[PBEsol] Mg5Cd3 (Cmmm), on the lattice of Mg5Ag3: density of electronic states g(E) within roughly 0.2 eV on either side of the Fermi level = 0.312 states/eV per atom
[MACE-MPA-0 (machine-learned potential)] rhombohedral In1 Sb3 Te4 Y8 (R3̄m): K0 = 54 GPa
[WC] orthorhombic zinc germanium nitride: electron effective mass m* = 0.18 mₑ
[r2SCAN] tetragonal ordered YTa₀.₅Nb₀.₅Sn (P4̄m2): density of electronic states g(E) within roughly 0.2 eV on either side of the Fermi level = 0.972 states/eV per atom
[PBEsol] orthorhombic ordered Sr₀.₅Ca₀.₅PdO₃ (Amm2), -2.4% [010] uniaxial strain: hole effective mass mh* harmonically averaged over directions = 2.100 mₑ, elastic strain energy = 5.849 meV per atom, σ (uniaxial, tension positive) = -6.625 GPa
[MACE-MPA-0 (machine-learned potential)] trigonal ordered Sr₀.₅Ca₀.₅O (P3̄m1): lowest zone-centre optic mode frequency (negative when imaginary) = 70.96 cm-1
[PBEsol] tetragonal intermetallic MnPd₂Al (I4/mmm): atomic volume = 14.0 Å^3/atom
[HSE06] rhombohedral Co1 Ga1 In1 O6 Sc1 (R3): atomic volume = 10.5 Å^3/atom
[r2SCAN] cubic intermetallic TaCo (Pm3̄m) (remark: not the ground state): K0 = 220 GPa
[PBEsol] triclinic Na1 O12 Sb1 V4 (P1̄): atomic volume = 14.2 Å^3/atom
[PET-MAD-S 1.6 (machine-learned potential)] monoclinic intermetallic Ti₄Mo₃ (Cm), pressure: 5 GPa: atomic volume = 15.9 Å^3/atom
[r2SCAN] tetragonal ordered ZnS₀.₅Se₀.₅ (I4₁/amd): formation energy = -0.59 eV/atom
[SevenNet-l3i5 (machine-learned potential)] rhombohedral magnesium lanthanum hafnium oxide MgLa₂HfO₆ (R3): elastic stiffness constant C44 = 67.20 GPa, Poisson's ratio (Voigt–Reuss–Hill average) = 0.252, polycrystalline P-wave velocity = 5.215 km s⁻¹, transverse elastic wave velocity in the polycrystal = 3.002 km s⁻¹, Debye temperature from elastic constants = 417.9 K
[r²SCAN+SOC] tetragonal intermetallic CuAuSn (I4/mmm), ε_biax = +1% in the (001) plane: density of electronic states g(E) within roughly 0.2 eV on either side of the Fermi level = 0.289 states/eV per atom, elastic strain energy = 1.317 meV per atom, mean in-plane stress σ∥ (positive = tensile) = 1.065 GPa
[HSE06] Ba6NiAu (P-31c): atomic volume = 52.0 Å^3/atom
[HSE06+D3(BJ)] trigonal hafnium zirconium tantalum selenide HfZrTaSe₆ (P3m1): density of electronic states g(E) within roughly 0.2 eV on either side of the Fermi level = 0.234 states/eV per atom